* ZrIBr2 (Ama2, #40), Te on the I site (Te_I), substituted fraction x = 1/8: r2SCAN+D3(BJ) (remark: doubtful: the cells may differ in a second way, such as a distortion that only some of them made, so their differences needn't come from the stated change) ΔE_sub 0.45 eV
* MgCd6Te7 (Cm), Sb substituting for Cd (site 3 of 3), 1 in 12: hybrid DFT (HSE06) ΔE_sub 2.55 eV
* 4Hb-tantalum diselenide, Si on the Se site (Si_Se) (site 1 of 2), substituted fraction x = 1/24: DFT (LDA) (remark: doubtful: it includes the strain energy of another functional's geometry) ΔE_sub 2.00 eV
* Zr2VAl3 (R-3m, #166), Si on the Al site (Si_Al), substituted fraction x = 1/12: hybrid DFT (HSE06) ΔE_sub -0.52 eV
* Mo2V2S5Te3 (P3m1, #156), Sb on the Te site (Sb_Te) (site 1 of 3), substituted fraction x = 1/9: hybrid DFT (HSE06) (remark: doubtful: it includes the strain energy of another functional's geometry) ΔE_sub 0.90 eV
* gallium sesquisulfide (I4_1md, #109), Ge on the Ga site (Ge_Ga), substituted fraction x = 1/16: DFT (r2SCAN) ΔE_sub 2.27 eV
* In3Ga3P5As (Pm, #6), Sn on the Ga site (Sn_Ga) (site 1 of 3), substituted fraction x = 1/6: r2SCAN+SOC (remark: doubtful) ΔE_sub 1.46 eV
* Sc2CoSnO6 (R3, #146), N on the O site (N_O) (site 1 of 2), substituted fraction x = 1/24: hybrid DFT (HSE06) ΔE_sub 4.93 eV
* iron monosilicide (Pm-3m, #221), Re on the Fe site (Re_Fe), substituted fraction x = 1/16: hybrid DFT (HSE06) ΔE_sub 0.09 eV
* MgZn4S4Se (Imm2, #44), Al on the Mg site (Al_Mg), substituted fraction x = 1/5: hybrid DFT (HSE06) ΔE_sub 2.50 eV
* Sc2Rh4ZnSn (R-3m, #166), Li on the Zn site (Li_Zn), substituted fraction x = 1/4: DFT (PBEsol) ΔE_sub 0.78 eV
* Mg2AgInTe4 (I-42m, #121), Ge on the In site (Ge_In), substituted fraction x = 1/4: hybrid DFT (HSE06) (remark: doubtful: it includes the strain energy of another functional's geometry) ΔE_sub 1.77 eV
* calcium metasilicate-walstromite, H on the O site (H_O) (site 1 of 9), substituted fraction x = 1/36: DFT (LDA) (remark: doubtful: it includes the strain energy of another functional's geometry) ΔE_sub 7.51 eV
* In3AlAs3Sb (Pmm2, #25), P on the Sb site (P_Sb), substituted fraction x = 1/4: DFT (r2SCAN) ΔE_sub -0.53 eV
* Pd5In6 (C2/m, #12), Au on the Pd site (Au_Pd) (site 3 of 3), substituted fraction x = 1/15: DFT (PBEsol) (remark: doubtful) ΔE_sub 0.91 eV
* Sr2ScRuO6 (R-3, #148), F on the O site (F_O), substituted fraction x = 1/18: hybrid DFT (HSE06) (remark: not the ground state) ΔE_sub -1.48 eV